Simulation summary

Task: estimate the r2SCAN on r2SCAN+rVV10 geometries result for the adsorbed product of the step O-MoCl4* + AlMe3 → O-MoMeCl3* + AlMe2Cl (earlier: MoCl5 binds at O-H and loses Cl as HCl) on α-cristobalite SiO2(101) with 4.9 Q³ silanols/nm² (surface concentration Γ = 0.61 nm⁻²) (remark: the product may have lower forms).
Answer: E_vac(with adsorbate) − E_vac(without adsorbate) -0.10 eV

Task: estimate the r2SCAN on r2SCAN+rVV10 geometries result for intact adsorbed N2H4 on bare a-InGaZnO4 (surface concentration Γ = 0.86 nm⁻²) (remark: one small patch, and a learned potential made the glass).
Answer: E_vac(with adsorbate) − E_vac(without adsorbate) -1.36 eV

Q: What does r2SCAN on r2SCAN+rVV10 geometries give for reacted SiH4 (split into SiH3 (on Al and O) and H (on Al)) on clean α-Al2O3(0001) (surface concentration Γ = 0.73 nm⁻²) (remark: other products may be lower)?
A: The E_vac(with adsorbate) − E_vac(without adsorbate) is 0.00 eV.

Task: estimate the r2SCAN on r2SCAN+rVV10 geometries result for the adsorbed product of the step N-H* + HfCl4 → N-HfCl3* + HCl on β-Si3N4(0001) termination carrying 6.0 NH2 + 6.0 NH per nm² (surface concentration Γ = 0.67 nm⁻²) (remark: the product may have lower forms).
Answer: E_vac(with adsorbate) − E_vac(without adsorbate) 1.67 eV

Task: estimate the r2SCAN on r2SCAN+rVV10 geometries result for reacted Si2Cl6 (split into Cl5Si2 (on Si) and Cl (on Si)) on bare (100)-oriented silicon surface with asymmetric dimers in a primitive (2×2) pattern (surface concentration Γ = 0.85 nm⁻²) (remark: other products may be lower).
Answer: E_vac(with adsorbate) − E_vac(without adsorbate) -0.03 eV

Q: What does r2SCAN on r2SCAN+rVV10 geometries give for the adsorbed product of the step SiMe3Cl → SiMe3* + Cl* on clean monoclinic HfO2(-111) surface (surface concentration Γ = 0.76 nm⁻²) (remark: the product may have lower forms)?
A: The E_vac(with adsorbate) − E_vac(without adsorbate) is 0.08 eV.

Q: What does r2SCAN on r2SCAN+rVV10 geometries give for the adsorbed product of the step O-Zr(C5H5)(NMe2)2* + H2O → O-Zr(C5H5)(NMe2)(OH)* + HNMe2 (earlier: ZrCp(NMe2)3 binds at O-H and loses NMe2 as HNMe2) on ZrO2(-111) (monoclinic, hydroxylated, bridging OH at 4.5 nm⁻²) (surface concentration Γ = 0.75 nm⁻²) (remark: the product may have lower forms)?
A: The E_vac(with adsorbate) − E_vac(without adsorbate) is -0.22 eV.

Task: estimate the r2SCAN on r2SCAN+rVV10 geometries result for reacted HfCl4 (split into Cl3Hf (on O) and Cl (with no bond to the surface)) on AlN(0001) with 0.75 ML OH and 0.25 ML H2O together capping every top Al atom (surface concentration Γ = 1.00 nm⁻²) (remark: the slab has an unscreened polarization field; the surface is metastable, as it has a lower form; other products may be lower).
Answer: E_vac(with adsorbate) − E_vac(without adsorbate) 1.79 eV